{"compound": "CoCl2/SiH3N(CH3)2 thermal ALD of CoSi2 (CoCl2 dosed first) on Si-terminated CoSi2(111)", "system": "doses: 10 Pa for 2 s then 100 Pa for 10 s, with 5 s purges", "method": "a mean-field microkinetic model on rev-vdW-DF2 (worse than guessing on published processes)", "remark": "this model missed its lab check; growth may be false or begin too cold, as the functionals may put it too far downhill; growth from the precursor alone may be false; some by-products' volatility is assumed; saturation is unsure, as dense layers rebuild the surface; self-limited growth, off the film's composition; the amount may depend on the film's assumed reach; growth may be false, as a reactant would probably just condense; the cycles swing, perhaps falsely, and their mean is taken", "net per-cycle Co growth at 200 °C [atoms/nm²]": 8.7, "net per-cycle Si growth at 200 °C [atoms/nm²]": 11}
{"compound": "CoCl2/Zn(C2H5)2 thermal ALD process for Co on Co(0001)", "system": "doses: 10 Pa for 2 s then 100 Pa for 10 s, with 5 s purges", "method": "a mean-field microkinetic model on rev-vdW-DF2 (worse than guessing on published processes)", "remark": "this model missed its lab check; growth may be false or begin too cold, as the functionals may put it too far downhill; saturation is unsure, as dense layers rebuild the surface; by-products leave only because the model's crowding weakens their binding; unlimited, CVD-like growth from an endless supply of gas, with solid C favoured", "net per-cycle Co growth at 400 °C [atoms/nm²]": 0.40}
{"compound": "thermal ALD of CoSi on Co/Si-terminated CoSi(100) from CoCp2, then SiH3CH3", "system": "doses: 10 Pa for 2 s then 100 Pa for 10 s, with 5 s purges", "method": "a mean-field microkinetic model on optB88-vdW//rev-vdW-DF2 (worse than guessing on published processes)", "remark": "this model missed its lab check; growth from the precursor alone may be false; the model has no sink for the precursor's carbon, so any that stays limits growth; self-limited growth, off the film's composition, with solid C favoured", "net per-cycle Co growth at 400 °C [atoms/nm²]": 0.30, "net per-cycle Si growth at 400 °C [atoms/nm²]": 0.61}